DFT results

- LiAu$_2$Si (Fm$\bar{3}$m, no. 225): r2SCAN (remark: doubtful: two programs disagree under PBEsol) electron-phonon coupling constant λ 1.541
- Sc2B (P-3m1): r2SCAN+D3(BJ) formation energy -0.1 eV per atom
- WC-type ZrS: GFN1-xTB (tight binding) (remark: without LO-TO splitting) highest zone-center phonon frequency 213 cm⁻¹
- Ca$_3$Al$_2$Te$_6$ (R3, no. 146): r2SCAN formation energy -1.1 eV per atom
- Sc$_2$Pd$_3$Sn$_2$ (R3m, no. 160): PBEsol formation energy -0.9 eV per atom
- MoSTe (Cm), -3% uniaxial strain along [010]: r2SCAN+D3(BJ) lattice constant a 13.98 Å, lattice constant b 3.250 Å, lattice constant c 10.10 Å, density 6.547 g/cm³, mean distance to the nearest neighbour 2.499 Å, shortest distance from Mo to its first shell of neighbours 2.395 Å
- RbKGaF5 (Pmmm): DD-RSH-CAM theoretical band gap 12.9 eV
- Sc$_2$NiZn (P4/mmm, no. 123): AM05 formation energy -0.4 eV per atom